Calculated properties

## LaFeF6 (space group Fm-3m, #225), (0 0 1) surface, d_slab = 4.3 Å
r2SCAN results
net magnetization: 0.62 μB per atom

## Y3MnAl3Si2 (space group P-62m, #189), (10-10) surface, d_slab = 5.9 Å
HSE03 results
remark: not the ground state
net magnetization: 0.45 μB per atom

## Fe2PdNi (space group I4/mmm, #139), (1 0 0) surface, d_slab = 7.2 Å
r2SCAN results
net magnetization: 1.83 μB per atom

## MoMnAs, thin (110)-oriented layer, thickness t ≈ 8 Å (ordered-cell indices)
PBEsol results
net magnetization: 0.17 μB per atom

## Fe2Co2Al7 (space group C2/m, #12), (0 1 0) surface, d_slab = 7.4 Å
PBEsol results
net magnetization: 0.32 μB per atom

## RuCo2Ag (space group P3m1, #156), (11-20) surface, d_slab = 7.9 Å
r2SCAN results
net magnetization: 1.23 μB per atom

## AmI2 (space group P21/c), (001) surface, 15.2 Å film
PBEsol+U results
net magnetization: 2.33 μB per atom

## HoRh2B2C (space group I4/mmm, #139)
PBEsol results
remark: not the ground state
net magnetization: 0.64 μB per atom

## CuSnF6 (space group P-1)
vdW-DF results
net magnetization: 0.12 μB per atom

## FrCrSe2 (space group R-3m, #166), (11-20) surface, d_slab = 7.7 Å
PBEsol results
net magnetization: 0.75 μB per atom

## Ti3Sn, thin (110)-oriented layer, thickness ~10 Å, Si replacing the outermost Sn atoms
LDA results
remark: doubtful
net magnetization: 0.00 μB per atom

## FeCoNi3 (space group Cmcm, #63), (0 0 1) surface, d_slab = 6.9 Å
BEEF-vdW results
net magnetization: 1.31 μB per atom

## Cs2MnBr6 (space group Fm-3m, #225)
TASK results
net magnetization: 0.33 μB per atom

## Cs2NaTiCl6, thin (110)-oriented layer, thickness ~11 Å, I replacing the outermost Cl atoms
r2SCAN results
net magnetization: 0.10 μB per atom

## MnSe (space group P63mc)
r2SCAN results
remark: not the ground state
net magnetization: 2.50 μB per atom

## Cr2AlC (space group R-3m), (11-20) surface, 5.6 Å film
HSE12s results
net magnetization: 1.44 μB per atom